| Formula | Symmetry | Case | Method | Remark | ΔE_f [eV] |
|---|---|---|---|---|---|
| Ti5NbCN5 | P3m1 | neutral Ti vacancy (site 5 of 5), 48-atom cell, from the pure elements | GAM | doubtful: it includes the strain energy of another functional's geometry | 2.08 |
| Fe6BSi2 | #157 | neutral iron vacancy defect (14-fold site), 27-atom cell, from the pure elements | r2SCAN | - | 1.97 |
| Mo2SSe2Te | #31 | neutral molybdenum vacancy defect (next to 3 S and 3 Se), 24-atom cell, from the pure elements | optB88-vdW | doubtful: it includes the strain energy of another functional's geometry | 4.97 |
| Ge4Si11C | #6 | neutral silicon vacancy defect (site 3 of 11), 32-atom cell, from the pure elements | r²SCAN+D3(BJ) | doubtful: it includes the strain energy of another functional's geometry | 3.06 |
| intermetallic IrPt6Pd | #123 | neutral palladium vacancy defect, 32-atom cell, from the pure elements | PBEsol | - | 1.14 |
| ZnN2O6 | #205 | neutral oxygen vacancy defect, 36-atom cell, from the pure elements | PBEsol+D3(BJ) | doubtful: it includes the strain energy of another functional's geometry | 1.57 |
| intermetallic Ta4CuGa | #97 | neutral tantalum-on-gallium antisite defect, 24-atom cell, from the pure elements | MACE-MPA-0 (machine-learned potential) | - | 2.07 |
| HfSeH2 | #160 | neutral hydrogen vacancy defect (site 1 of 2), 32-atom cell, from the pure elements | PBEsol | doubtful | 0.71 |
| ZrHf4S8Te2 | - | neutral sulfur vacancy defect (site 2 of 4) in a sheet, 30-atom cell, from the pure elements | r²SCAN+SOC | doubtful: it includes the strain energy of another functional's geometry | 3.99 |
| scandium zinc bismuth oxide (ScZn2BiO6) | #146 | neutral scandium-on-zinc antisite defect (site 1 of 2), 40-atom cell, from the pure elements | PBEsol | - | -5.39 |
| titanium platinum oxide (Ti3PtO) | #140 | neutral oxygen vacancy defect, 40-atom cell, from the pure elements | BLYP | doubtful: it includes the strain energy of another functional's geometry | 5.53 |
| lanthanum aluminum oxide (La3AlO) | #221 | neutral lanthanum vacancy defect, 40-atom cell, from the pure elements | r²SCAN+SOC | doubtful | 1.68 |
| intermetallic Ag8Ga | #139 | neutral gallium-on-silver antisite defect (next to 10 Ag and 2 Ga), 27-atom cell, Ga-rich | PBEsol | - | -0.16 |
| intermetallic AgGa3Al | #186 | neutral gallium vacancy defect (next to 3 Al and 9 Ga), 40-atom cell, from the pure elements | PBEsol | doubtful | 0.47 |
| In2Li2STe3 | #5 | neutral indium vacancy defect, 32-atom cell, from the pure elements | PBEsol | - | 3.13 |
| intermetallic Nb2RuPd5 | #55 | neutral oxygen at an interstitial site, 32-atom cell, from the pure elements | MACE-MPA-0 (machine-learned potential) | - | -0.47 |
| lithium silver niobium selenide (LiAg2NbSe4) | #111 | neutral selenium-on-niobium antisite defect, 32-atom cell, from the pure elements | LDA | doubtful: it includes the strain energy of another functional's geometry | 5.15 |
| intermetallic NaBaHgBi | #216 | neutral sodium vacancy defect, 32-atom cell, from the pure elements | PBEsol | - | 1.68 |
| intermetallic Rh3Co | #194 | neutral cobalt vacancy defect, 24-atom cell, Co-rich | PET-OMat-S (machine-learned potential) | - | 1.45 |
| intermetallic Sc3PtGa2Al3 | #189 | neutral scandium-on-gallium antisite defect, 27-atom cell, from the pure elements | r2SCAN | - | 3.93 |
| Ca2Pd4Ga3Sb | P-4m2 | neutral Pd vacancy (site 2 of 3), 30-atom cell, from the pure elements | r2SCAN | - | 1.35 |
| ordered PbS0.75Se0.25 | #2 | neutral lead vacancy defect (next to 4 S and 2 Se), 32-atom cell, from the pure elements | MACE-MPA-0 (machine-learned potential) | - | 1.50 |
| potassium magnesium antimonide (KMg4Sb3) | #123 | neutral antimony vacancy defect (8-fold site), 32-atom cell, from the pure elements | PET-OMat-S (machine-learned potential) | - | 2.67 |
| lanthanum yttrium oxide (La2Y2O) | #123 | neutral oxygen vacancy defect, 30-atom cell, from the pure elements | MACE-MPA-0 (machine-learned potential) | - | 6.24 |
| NaHCN2 | #57 | neutral nitrogen vacancy defect (3-fold site), 40-atom cell, from the pure elements | PBEsol | doubtful: the cell isn't fully relaxed | 3.04 |
| TiTa2VSi8 | C2 | neutral H interstitial, 36-atom cell, from the pure elements | r2SCAN | - | 1.43 |
| intermetallic Ru3Pt2 | #139 | neutral ruthenium-on-platinum antisite defect, 25-atom cell, Pt-rich | PBEsol | - | -0.05 |
| manganese gallium sulfide (Mn2Ga2S5) | #164 | neutral gallium vacancy defect, 36-atom cell, from the pure elements | rVV10 | not the ground state | 1.35 |
| SrCaSn2Te4 | P2/m | neutral Sn vacancy (site 1 of 2), 32-atom cell, from the pure elements | LDA | doubtful: it includes the strain energy of another functional's geometry | 2.23 |
| Ni9Ge2As | #123 | neutral arsenic vacancy defect, 48-atom cell, from the pure elements | BEEF-vdW | doubtful: it includes the strain energy of another functional's geometry | 1.71 |
| intermetallic Sc5Fe2Cu | #69 | neutral iron vacancy defect, 32-atom cell, from the pure elements | PBEsol | doubtful: the cells may be in different spin or electronic states, so their differences needn't come from the stated change | 0.50 |
| intermetallic TiTaMo2 | #99 | neutral molybdenum-on-titanium antisite defect, 32-atom cell, from the pure elements | PBEsol | - | -0.37 |